Calculated properties

DFT-LDA run on Ti2N2ClBr in Pmm2 finished: computed bandgap = 0.47 eV
r²SCAN run on AlB2-type hafnium diboride in P6/mmm finished: D(E) averaged from about 0.2 eV below to about 0.2 eV above EF = 0.089 states/eV per atom
r²SCAN run on tantalum niobium oxide TaNbO5 in P2/m finished: b-axis length = 3.557 Å, D_calc = 4.869 g/cc, average distance from each atom to its closest neighbor = 1.856 Å, conventional unit cell angle β = 90.04 deg
PBE+D3(BJ) run on hafnium niobium tin selenide HfNbSn2Se8 in Cm finished: D_calc = 6.442 g/cc, average distance from each atom to its closest neighbor = 2.649 Å, lattice parameter a = 24.57 Å, b-axis length = 3.696 Å, length of lattice vector c = 6.724 Å, conventional unit cell angle β = 105.6 deg
GGA-PBE run on barium zirconium titanium oxide Ba2ZrTiO6 in Pmm2, -3% biaxial strain in the (001) plane, other dimensions held (remark: doubtful) finished: me* = 0.86 m_0
GGA-PBE run on KO3Br in R3m, +2.4% uniaxial strain along [1-100] (remark: doubtful) finished: length of lattice vector c = 8.715 Å [experiment: unstrained KO3Br (KO3Br type, R3m): a = 6.015, c = 8.142 Å]
GGA-PBEsol run on Ta5MoC3N3 in P3m1, +2% uniaxial strain along [11-20], other dimensions held finished: computed bandgap = 0.00 eV
GGA-PBE run on ordered Mg0.5Zn0.5O in P3m1, +0.8% uniaxial strain along [0001] finished: hole effective mass mh* harmonically averaged over directions = 0.974 m_0, E_strained − E_unstrained = 0.259 meV atom⁻¹, applied uniaxial stress (σ > 0 for tension) = 0.974 GPa